Calculated properties

r2SCAN predicts that Ta diffusion along the coincidence interface of Ru(0001) with Ta-terminated WC-type TaN(0001) (matched at 16:13 surface cells, rotated by 13.9°, TaN strained by 2.2% and 2.2%) (remark: this method missed its lab check; an idealized interface) has an energy of the substitutional Ta above the most stable state of Ta there of 0.00 eV.
r2SCAN on HSE06 geometries predicts that In_Hf-Ti_Hf in monoclinic HfO₂ [#14] (charge 0, spin 1/2, about C1 symmetry, nucleus: O with 1 Ti at 2.05 Å, 1 Hf at 2.21 Å and 1 In at 2.34 Å, with the most spin) (remark: a lower, rearranged state exists) has a quadrupole coupling eQVzz/h of ¹⁷O of -12.5 MHz and a net spin on the atom (in its Voronoi cell) of 0.761 electrons.
PBEsol on HSE06 geometries predicts that N_O-S_O in monoclinic Ga₂O₃ (charge 0, spin 1/2, on the O site with 3 Ga at a mean 1.91 Å and the O site with 3 Ga at a mean 1.87 Å, about C1 symmetry, nucleus: Ga with 3 O at 1.84 to 1.87 Å and 1 N at 1.89 Å, 1.89 Å from the atom with the most spin) (remark: this charge is never the stable one; the isotropic part lacks core polarization) has an isotropic ⁶⁹Ga hyperfine coupling a of -106 MHz and an axial ⁶⁹Ga hyperfine coupling b (A∥ = a + 2b) of 2.79 MHz.
r2SCAN predicts that a Ga atom (bonded to 6 O; 3.10 Å from the defect) at interstitial H (charge -1; as H on metal; nearest metals Ga at 1.6 Å, Ga at 1.8 Å, Zn at 2.8 Å, Ga at 3.1 Å and In at 3.2 Å) in amorphous In-Ga-Zn oxide (In:Ga:Zn = 1:4:1) (remark: not checked against measurements; a learned potential made the glass; usually not the lowest form at this charge; without the cell's charged background, about 0.2 eV higher per unit of positive charge; with the core hole its sign may differ) has an initial-state Ga 1s binding-energy shift (relative to its element's mean in the defect-free film) of -0.09 eV and an initial-state Ga 1s binding-energy shift (relative to the same atom without the defect) of 0.05 eV.
HSE06 predicts that Al on Y's site next to a vacancy of O in cubic Y2O3 [Ia-3] (in its lowest form at each charge) (remark: the supercell may bias an open shell's anisotropy; not checked against measurements) has a slope of the formation energy with tensile biaxial strain in the (001) plane (charge +1, Fermi level at the valence band top, minimum over orientations) of 122 meV/%, a slope of the formation energy with tensile biaxial strain in the (001) plane (charge +1, Fermi level at the valence band top, maximum over orientations) of 145 meV/%, a slope of the formation energy with tensile strain under uniaxial stress along [110] (charge +1, Fermi level at the valence band top, minimum over orientations) of 26 meV/% and a slope of the formation energy with tensile strain under uniaxial stress along [110] (charge +1, Fermi level at the valence band top, maximum over orientations) of 74 meV/%.
HSE06 ΔSCF on r2SCAN geometries predicts that Mg_Hf-Y_Zr in HfZrO₄ [#7] (polar orthorhombic phase, Hf and Zr in alternate (001) planes, charge -1, atom: Mg with 6 O at 1.99 to 2.22 Å, part of the defect) (remark: such values missed their lab check, which had only other elements; the frozen core may make Mg's shifts 10 to 20% too large) has a core-level Mg 2p binding-energy shift (relative to Mg on Hf's site at charge -2) of 0.18 eV.
HSE06 predicts that Pt_In in InAlP₂ [#115] has a distance from the Pt atom to its nearest neighbour, P (charge +1) of 2.35 Å, a displacement of the Pt atom from the lattice site (charge +1) of 0.02 Å, a distance from the Pt atom to its nearest neighbour, P (charge 0) of 2.34 Å, a displacement of the Pt atom from the lattice site (charge 0) of 0.03 Å, a distance from the Pt atom to its nearest neighbour, P (charge -1) of 2.38 Å and a displacement of the Pt atom from the lattice site (charge -1) of 0.01 Å.
LAK on r2SCAN geometries predicts that an O atom (bonded to 3 In and 1 Ga; 3.41 Å from the defect) at interstitial H (charge +1; as a hydroxyl; nearest metals Ga at 2.3 Å, In at 2.4 Å, Ga at 2.6 Å, In at 3.0 Å and In at 3.4 Å) in amorphous In-Ga-O with In:Ga = 2:1 (remark: such values missed their lab check; a learned potential made the glass) has a quadrupole coupling C_Q of ¹⁷O of -3.67 MHz.